Simulation summary

With r2SCAN+rVV10, we obtain for a bilayer of GaSe-type In2SSe (S-In-In-Se from the bottom) sliding from AbbA BaaB to AbbA CbbC stacking (sites lettered from the bottom, anions in capitals) a lattice const. (fixed to the 1L value) of 3.930 Å.
With DFT (PBEsol), we obtain for the band of the torsion of SH bonded to Ge (one mode per cell) at the reacting site after the step S-H* + Hf(NMe2)4 → S-Hf(NMe2)3* + HNMe2 on germanium (100)-(2×1) surface with one SH group and one hydrogen atom per dimer and the groups lined up on one side of the row (1.3 nm² cell) (remark: not checked against measurements; the product may have lower forms; rough, from few k-points) an in-plane infrared intensity I_x + I_y per cell of 19 km/mol.
With DFT (r2SCAN), we obtain for diffusion of Pd along the fcc Ir Σ5 (210)[001] symmetric tilt GB (remark: this method missed its lab check) a Q along [001] (formation + migration) of 3.12 eV, a Q along [1-20] (formation + migration) of 3.30 eV, an activation energy in the easiest direction minus the bulk value of -1.05 eV and an activation energy in the easiest direction minus the bulk value, plus the segregation energy of -1.62 eV.
Calculations on F on O's site next to N on O's site in HfO2 in Pca21 (charge +1, spin 1/2, on the O site with 3 Hf at a mean 2.10 Å and the O site with 3 Hf at a mean 2.10 Å, about C1 symmetry, nucleus: Hf with 5 O at 2.03 to 2.20 Å, 1 N at 2.16 Å and 1 F at 2.34 Å, 2.16 Å from the atom with the most spin) with PBEsol on HSE06 geometries (remark: the electron may be partly the host's own) yield a net unpaired spin inside the atomic Voronoi polyhedron of -0.006 electrons.
Calculations on a F substitutional on O (FO) in sinoite (Si2N2O) (net spin 1 μB at charge 0 and 0 μB at charge -1, in a metastable form at charge 0) with DFT (r2SCAN) (remark: one charge is never the lowest (negative U); it has rearranged away from the named sites) yield a ΔQ (0/-1) of 6.59 amu^½ Å and a maximum displacement of any atom between the q = 0 and q = -1 geometries of 0.88 Å.
Calculations on Al(CH3O)Cl/D0_23-ZrAl3(110) (Al-terminated) with rev-vdW-DF2 yield a Bader net charge Q_ads of -0.65 e, a work-function difference between the surface with and without the adsorbate, one adsorbate per 1.47 nm² of 0.04 eV and a highest adsorbate normal-mode frequency (harmonic approximation) of 3037 cm^-1.
With LAK on r2SCAN geometries, we obtain for an O atom (bonded to 1 In and 2 Ga; 3.75 Å from the defect) at an O vacancy holding two H (charge 0; as two H on metals; the missing O was bonded to 1 In and 2 Ga; nearest metals Ga at 2.1 Å, In at 2.1 Å, Ga at 2.4 Å, Ga at 3.2 Å and In at 3.7 Å) in amorphous In-Ga-Zn oxide (In:Ga:Zn = 3:2:1) (remark: such values missed their lab check; a learned potential made the glass) an oxygen-17 quadrupolar coupling C_Q of 5.52 MHz.
With hybrid DFT (HSE06), we obtain for Y on Al's site next to a vacancy of O in alpha-Al2O3 in R-3c (net spin 1 μB at charge +3 and 0 μB at charge +2) a ΔQ (+3/+2) of 1.63 amu^½ Å and a maximum displacement of any atom between the q = +3 and q = +2 geometries of 0.15 Å.
Calculations on O vacancy with 2 added H atoms near the monoclinic HfO2(001)/amorphous SiO2 interface (2.0 Å into the amorphous SiO2 from interface 1) with TASK (remark: one site in one model; the same calculation in HSE06 missed its lab check) yield an E(+2/0) − E_v, m-HfO2 of 3.20 eV.
Calculations on an O atom (neighbours Zn at 1.91 Å (which has 4 O), Zn at 1.99 Å (5 O), In at 2.16 Å (6 O), In at 2.28 Å (5 O)) in non-crystalline In-Zn oxide of metal composition In:Zn = 1:5 (defect-free, quenched sample 5, 1 eV broadening, energy scale calibrated to ZnO's measured peak) with r2SCAN with a full core hole (remark: not checked against measurements; a learned potential made the glass) yield an oxygen K-edge photoabsorption cross section at peak 1 of 3 of 1.04 Mb, a σ_abs at O K-edge peak 2 of 3 of 0.65 Mb and an O K-edge XANES intensity at the top of peak 3 of 3 (as a cross section) of 0.49 Mb.
With r2SCAN ΔSCF, we obtain for a Zn atom (neighbours O at 1.88, 1.93, 1.99 and 2.11 Å; nearest metal Ga at 3.14 Å; 2.43 Å from the defect) at interstitial H (charge +1; as a hydroxyl; nearest metals Zn at 2.4 Å, In at 2.5 Å, Zn at 2.7 Å, In at 2.8 Å and Ga at 2.8 Å) in amorphous phase of In-Ga-Zn-O with 3:1:2 cation stoichiometry (remark: not checked against measurements; a learned potential made the glass; without the cell's charged background, about 0.2 eV higher per unit of positive charge) a core-electron binding energy shift ΔCEBE of Zn 2p from the Zn mean in the defect-free film of 0.41 eV.
With r2SCAN on HSE06 geometries, we obtain for an Al substitutional on Hf neighboring an Al substitutional on Zr (AlHf–AlZr) in Hf1 O4 Zr1 in Pc, No. 7 (polar orthorhombic phase, Hf and Zr in alternate (001) planes, charge -1, spin 1/2, about C1 symmetry, nucleus: Al with 6 O at 1.90 to 2.16 Å, part of the defect, 4.28 Å from the atom with the most spin) (remark: this charge is never the stable one; the isotropic part lacks core polarization) a ²⁷Al isotropic hyperfine coupling constant of -0.17 MHz and a ²⁷Al anisotropic hyperfine constant b (A∥ = a + 2b) of 0.21 MHz.
With DFT (PBEsol), we obtain for S_Al at the CSL interface between NiAl(110) and wurtzite AlN(000-1) with N termination of the AlN (one solute atom per 0.93 nm², matched at 8:11 surface cells, rotated by 12.4°, AlN strained by 3.7% and -2.7%) (remark: the same calculation in r2SCAN missed its lab check; an idealized interface, with no sites tried inside the AlN; a lower, rearranged form isn't counted; the conductor would break within itself first) a ΔW_sep per solute atom (Rice-Wang), solute on the NiAl fracture surface, negative for embrittlement of -1.20 eV.
With rev-vdW-DF2, we obtain for an ordered monolayer of the alcohol C4H10O (R-OH → RO* + H*, R = butyl, H* on a surface anion) on adsorbate-free wurtzite-structure ZnO(10-10) (3.98 molecules per nm², 2 per cell) (remark: not checked against measurements; protons moved, so the layer isn't quite the equation's product) a SAM formation energy per molecule vs the unfunctionalized surface and gas-phase precursor (negative if exothermic) of -1.64 eV and an area-normalized reaction energy with respect to the uncoated substrate and the vapor (negative values favorable) of -6.5 eV/nm².
Calculations on a C atom (in C4H10InO3; bonded to 2 H, C and In) of the adsorbed product of the step O-InEt2* + O3 → O-InEt(OOOEt)* (earlier: InEt3 binds at O-H and loses Et as C2H6) on α-cristobalite SiO2(101) with 4.9 single silanols per nm² (coverage 0.61 per nm²) with r2SCAN on r2SCAN+rVV10 geometries (remark: the product may have lower forms) yield an initial-state Bader charge of C (no core hole) of -0.33 e, a Bader atomic charge q(C) in the core-hole final state, hole charge counted of -1.15 e and an increase in the adsorbate's Bader electron population with the core hole (an overestimate of the charge transfer) of 0.13.
With hybrid DFT (HSE06), we obtain for a B substitutional on C neighboring a N substitutional on C (BC–NC) in zincblende SiC (3C polytype, charge +1, spin 1/2, about Cs symmetry, nucleus: C with 4 Si at 1.87 to 1.89 Å, 3.1 Å from the atom with the most spin, mean of 2 alike) a principal ¹³C hyperfine coupling constant of smallest magnitude of -0.16 MHz, a principal ¹³C hyperfine coupling constant of intermediate magnitude of 0.24 MHz, a principal ¹³C hyperfine coupling constant of largest magnitude of 7.27 MHz and a part of the ¹³C hyperfine constant a_iso due to core-electron spin polarization of -2.65 MHz.
With ωB97M-V/SMD//B3LYP-D4, we obtain for the aqueous cleavage of the Si-O bond of Si(C(CH3)3)(OH)2-OSiH3 (a cluster model of a low-k film or a silane's monolayer) by water (3 further explicit waters, in pure water, associative path) (remark: this method missed its lab check) an activation free energy at 25 °C (largest rise from the reactants or any earlier minimum) of 119.3 kJ/mol and a log10 of the Eyring rate constant per bond (s⁻¹) in pure water at 25 °C of -8.1.
Calculations on an extra N atom in amorphous W2C (in one cell, at the highest saddle of the easiest endless path, with nearby atoms W 2.04, W 2.05, W 2.07, W 2.32, W 2.37, W 2.56 Å away, without zero-point energy) with RPBE on rescaled r2SCAN geometries (remark: not checked against measurements; a most stable site has a host atom moved to another place, and a lower one may have been missed; for H in metallic glasses such barriers are mostly above the measured ones; a learned potential made the glass) yield an activation energy for diffusion of 2.91 eV.
With transition-state theory on rev-vdW-DF2//r2SCAN+rVV10, we obtain for the reaction Si3H8(g) + H* → SiH3* + Si2H6(g) (exchange with a surface group; the molecule's Si atom gives one of its own H atoms to the leaving group, and takes the surface's) at a surface Si atom on strained Si(001)-2x1:H (+1.5% in-plane, negative for compression) (2.44 nm² cell) (remark: not checked against measurements) a base-10 logarithm of the rate constant (s⁻¹) at 800 °C, with the adsorbed state as the initial state of 4.9 and a base-10 logarithm of the rate constant (s⁻¹) at 1000 °C, with the adsorbed state as the initial state of 6.3.
With PBEsol on rescaled r2SCAN geometries, we obtain for interstitial B in Ni2Al3 in P-3m1 (B takes a site of Ni and pushes that atom out, under 1 bar each of B2H6 and H2, if no compound forms) (remark: not checked against measurements; the lowest interstitial has a host atom off its site, which may take a high barrier to reach; in the undisturbed crystal it would dissolve less, bind to vacancies more strongly and perhaps move faster; beyond the dilute limit, so only a formal value) a log10 of the boron solubility (atoms per host atom) at 800 °C of -0.6.
Calculations on diffusion of the pair of substitutional Al and a vacancy on Ta sites along the (10-11) twin boundary in WC-type TaN with DFT (r2SCAN) (remark: not checked against measurements; not relaxed in its magnetic state) yield a point-defect segregation energy from bulk TaN (negative if exothermic) of -1.81 eV.
With r2SCAN+rVV10 with HSE06 band edges, we obtain for an interstitial Ti atom (Ti_i) in stibnite (Sb2S3) (in the growth that favours it most, with chemical potentials relative to the elements of -3.5 eV for Ti) (remark: a lower state may be missing; not checked against measurements) a formation energy in the +4 charge state with the Fermi level at the valence band maximum of -2.02 eV, a formation energy in the +3 charge state with the Fermi level at the valence band maximum of -1.03 eV, a formation energy in the +2 charge state with the Fermi level at the valence band maximum of 0.32 eV, a formation energy in the +1 charge state with the Fermi level at the valence band maximum of 1.28 eV, a formation energy in the -1 charge state with the Fermi level at the valence band maximum of 3.97 eV and a formation energy in the -4 charge state with the Fermi level at the valence band maximum of 8.77 eV.
Calculations on a freestanding 0.69-nm-thick (100)-oriented thin film of tetragonal As1 Nb1 in I41md, No. 109 (4 atomic layers, 300 K, current along [010]) with RPBE on rescaled r2SCAN geometries (remark: not checked against measurements; functionals differ widely on its moments) yield a ratio of majority-spin to total ballistic conductance of 43 %.
With HISS, we obtain for an O vacancy with added H near the interface of orthorhombic Hf0.5Zr0.5O2(100) on amorphous SiO2 (0.3 Å into the orthorhombic Hf0.5Zr0.5O2 from interface 2) (remark: one site in one model; the passivant doesn't stay bonded at the defect; a nearby site is lower; a lower state of another sort isn't counted; includes a wider rearrangement of the stack; its depth differs with its charge; the same calculation in HSE06 missed its lab check) a thermodynamic transition level (+3/+1) with respect to the valence band maximum of orthorhombic Hf0.5Zr0.5O2 of 3.45 eV.